Simulation summary

Ru solute at the Cu Σ5(210)[001] STGB (fcc), solute in place of Cu, solute density per area 7.0 nm⁻² by LDA + Landauer transport (remark: the same calculation in r2SCAN missed its lab check on pure metals' clean boundaries; what a magnetic solute adds depends strongly on the functional; the functionals differ on the solute's moment; may not be converged; its magnetic state is unsure) => specific resistance of one spin channel alone (spin up) 1.47 fΩ m², specific resistance of one spin channel alone (spin down) 1.57 fΩ m²
low-density a-InGaZnO4 (ρ = 4.75 g/cm³), O atom (bonded to 2 In and 1 Ga; to 2 In, 1 Ga and 1 Zn without the defect; 2.91 Å from the defect) at interstitial H (charge -1; as H on metal; nearest metals Ga at 1.6 Å, In at 2.9 Å, Zn at 2.9 Å, In at 3.1 Å and Zn at 3.1 Å) by r2SCAN (remark: not checked against measurements; a learned potential made the glass; the structure isn't a minimum in HSE06; usually not the lowest form at this charge; includes a lasting rearrangement of the glass; without the cell's charged background, about 0.2 eV higher per unit of positive charge; with the core hole its sign may differ) => initial-state O 1s binding-energy shift (relative to its element's mean in the defect-free film) -0.36 eV, initial-state O 1s binding-energy shift (relative to the same atom without the defect) -0.32 eV
otherwise H-terminated Si(110), gain peak (mostly the scissor of BH2 bonded to Si) in the infrared difference spectrum (after less before, reacting groups only, field normal to the surface, 20 cm-1 line width) of the step BH3(g) → BH2* + H* (at two bonded surface atoms (bare Si and bare Si)), in-plane cell area of 1.3 nm² by r²SCAN+rVV10 (remark: not checked against measurements; this method's intensities are noisy on Si and Ge, and weak ones by twofold or more; the product may have lower forms) => infrared intensity gained (per cell, as that of one line of the same height) 11 km/mol
amorphous HfO2 film surface with an areal OH density of 6.7/nm², dimethylbis(methylcyclopentadienyl)hafnium adsorbed on a full inhibitor layer of acetic acid (bound by AcOH + OH* → C2H3O2* + H2O; 6.7 per nm²), A = 1.19 nm² per cell by transition-state theory on optB88-vdW//r²SCAN+rVV10 (remark: not checked against measurements; one patch of a glass that a learned potential made; with estimated vibrations) => Arrhenius activation energy of molecular desorption (250 °C) 0.98 eV, log10 of the rate constant of molecular desorption in s⁻¹ (150 °C) 6.7, log10 of the rate constant of molecular desorption in s⁻¹ (250 °C) 9.0, log10 of the rate constant of molecular desorption in s⁻¹ (350 °C) 10.5
Al on Hf's site in a stack of monoclinic HfO2(010) between W(110) electrodes, distance 3.0 Å to the electrode's outermost atomic plane, interface 1, bonds to 5 O, 9.4×10¹³ cm⁻² by HSE06 (remark: one site in one model; only its sign was checked against measurements) => shift of the electron barrier (positive if the effective work function rises) 0.06 eV
the reaction Ti(NH)Br* → Ti(HBr)N* on N/Ti-terminated TiN(100) by optB88-vdW//rev-vdW-DF2 (remark: this method puts whole depositions too far uphill) => reaction energy (each species adsorbed separately) 3.04 eV
adlayer of dmbd on Ru(10-11), 0.93 nm² cell, dmbd: 2,3-dimethylbutadiene by optB88-vdW//rev-vdW-DF2 (remark: not checked against measurements) => mean adsorption energy per adsorbate (negative if bound) (1.1 per nm²) -2.61 eV, mean adsorption energy per adsorbate (negative if bound) (2.2 per nm²) -2.44 eV, mean adsorption energy per adsorbate (negative if bound) (3.2 per nm²) -1.84 eV
Al cluster (n = 6) deposited on α-cristobalite SiO2(101) with 4.9 Q³ (single) silanols per nm², without surface reaction by PBEsol (remark: the same calculation in r2SCAN+rVV10 missed its lab check; may include a change of the surface itself; rests on an intact structure that is metastable against reacting with the surface; the flat form isn't level) => energy of the heaped or upright form less the flat-lying form -0.91 eV
nickel monoaluminide [Pm-3m], suspended 0.46 nm diameter [100]-oriented nanowire, 4 atoms/cell, cell formula Al2Ni2 by r2SCAN => share of the bulk's bonds lost in the ideal cut (bonds of up to 2.97 Å) 50 %, share of undercoordinated atoms in the ideal cut 100 %
wurtzite ZnO with Be on 25% of the cation sites, (0001) film at +1% biaxial strain, one quasi-random Zn36Be12O48 cell by r²SCAN+rVV10 => mean Born effective charge of Zn (perpendicular to c) 2.05 e, mean Born effective charge of Zn (along c) 2.11 e, mean Born effective charge of Be (perpendicular to c) 1.95 e, mean Born effective charge of Be (along c) 1.95 e, mean Born effective charge of O (perpendicular to c) -2.02 e, mean Born effective charge of O (along c) -2.07 e
amorphous mixed oxide of indium, gallium and zinc in the atomic proportions 1:3:6, Ga atom (bonded to 4 O; 3.97 Å from the defect) at interstitial H (charge -1; as H on metal; nearest metals Zn at 1.7 Å, In at 1.9 Å, Zn at 2.8 Å, Zn at 2.9 Å and Zn at 3.2 Å) by HSE06 on r²SCAN geometries (remark: such values missed their lab check; a learned potential made the glass; usually not the lowest form at this charge) => quadrupole coupling C_Q of ⁷¹Ga -8.9 MHz
m-zirconium dioxide, W atom occupying a Zr lattice site (WZr), N↑ − N↓ equivalent to 1 μB at q = +1 and 2 μB at q = 0 by DD-r²SCAN (remark: the host also self-traps holes; such values missed their lab check) => vertical emission energy if radiative (hole capture at charge 0) 2.80 eV, vertical photoionization energy (hole release from charge +1) 4.80 eV
Mg at the coincidence interface of Cu(111) with Ru(0001), one solute atom per 0.72 nm², matched at 13:12 surface cells, rotated by 16.1°, Ru strained by -2.7% and -2.7% by RPBE (remark: not checked against measurements; an idealized interface, with no sites tried inside the Ru) => segregation energy from a substitutional site in bulk Cu (negative if bound) (most stable site) -0.22 eV
Al3Hf [I4/mmm], random distribution of hafnium vacancies, tetragonal D022, Hf-site defect fraction 25%, equivalent to 6.2 in every 100 lattice sites by r²SCAN on PBEsol geometries => rough share of the projected density of states at the Fermi level (on Hf) 66 %, rough share of the projected density of states at the Fermi level (on Al) 34 %
a (111) superlattice of perovskite SrTiO3 and CaTiO3, 1 and 3 cation planes in turn, stress-free, space group P21 by r²SCAN+rVV10 (remark: not checked against measurements) => calculated band gap 2.76 eV
reaction HfF4(PH3)(g) + e⁻ → HfF4⁺(g) + PH3(g) + 2e⁻ by B2GP-PLYP-D3(BJ)//ωB97X-D3(BJ) (remark: not checked against measurements) => thermochemical threshold energy at 0 K 14.76 eV
monoclinic arsenic selenide, interstitial F atom (F_{i}) by HSE06 (remark: a lower state may be missing; a charge may not be stable; the guest may have taken a host atom's site; this method missed its lab check) => highest stable charge 3 e
tungsten carbide [P-6m2], suspended 1.21 nm diameter [2-1-10]-oriented nanowire, 32 atoms/cell, cell formula W16C16 by r2SCAN (remark: this method missed its lab check on elements' work functions; magnetic here, unlike the bulk, perhaps spuriously) => work function 4.73 eV
palladium [Fm-3m], foreign Cd atom on the (111) crystal face, stepped (557) surface, unreconstructed, close-packed {100}-faceted steps, 13.4 Å terraces, Cd spacing 8.2 Å along the step, referenced to substitutional Cd on a mid-terrace top-layer Pd site by PBEsol (remark: not checked against measurements) => site energy (in place of a step-edge Pd atom) -0.12 eV, site energy (in place of a top-layer Pd atom at the step's foot) 0.13 eV, site energy (attached to the step as an adatom, with the extra Pd atom at the bulk's energy) 0.05 eV, site energy (as an adatom on the terrace, with the extra Pd atom at the bulk's energy) 0.79 eV
gaseous BMe2(O2CH), name: (formato)dimethylborane by binary-encounter-Bethe (BEB) theory on Hartree-Fock orbitals with an ωB97M-V threshold (remark: not checked against measurements) => electron-impact ionization rate coefficient (Maxwellian electrons, kT = 2 eV) 1.1e-16 m³/s, electron-impact ionization rate coefficient (Maxwellian electrons, kT = 3 eV) 1.3e-15 m³/s, electron-impact ionization rate coefficient (Maxwellian electrons, kT = 5 eV) 1.1e-14 m³/s, electron-impact ionization rate coefficient (Maxwellian electrons, kT = 10 eV) 6.6e-14 m³/s
Ir(111), with a quarter layer of O in fcc hollows (2×2), surface O atom (bonded to C of the adsorbate; 1.9 Å above the adsorbate-free surface's top heavy atom) beside reacted CF (split into CO (with O from the slab, on Ir) and F (on Ir)), coverage 0.98 per nm² by RPBE ΔSCF on r²SCAN+rVV10 geometries (remark: its lab check passed, but had no case like this; other products may be lower) => core-level O 1s binding energy (from the Fermi level, calibrated to one measured line) 531.98 eV
ZrN [Fm-3m], slip by 1/6[-1-12] on (111) by PBEsol on r²SCAN geometries (remark: not checked against measurements) => unstable stacking fault energy (relaxed only along the normal) 1616 mJ/m², fault energy after the whole slip (relaxed only along the normal) 1158 mJ/m²
amorphous InGaO_x (In/Ga = 2/1), O atom (bonded to 3 In and 1 Ga at 2.00 to 2.27 Å), quenched sample no. 2, free of defects by LAK on r²SCAN geometries (remark: such values missed their lab check; a learned potential made the glass) => quadrupole coupling C_Q of ¹⁷O -1.78 MHz
the reaction MoF6* + BH2* → MoF5* + BH2F* on Mo(110) by RPBE//rev-vdW-DF2 (remark: this method puts whole depositions too far uphill; an adsorbed state has a lower form, perhaps behind a barrier) => reaction energy (each species adsorbed separately) -1.43 eV